Within r2SCAN+rVV10 on r2SCAN geometries, an extra Cr atom in hydrogenated amorphous silicon carbonitride (SiCN:H) with 39% H (charge +1, Fermi level at mid-gap, mean over cells' lowest sites) (remark: not checked against measurements; the glass is a bond-switching model) is found to have a solution energy relative to bulk Cr of 2.19 eV and a formation energy with μ_Cr set to the energy of an isolated Cr atom of -1.56 eV.

Within optB86b-vdW on r2SCAN geometries, the point defect Sb_{C} in ditantalum carbide (#164) (remark: not checked against measurements) is found to have a Sb impurity formation energy, referenced to bulk Sb and diamond of 8.65 eV.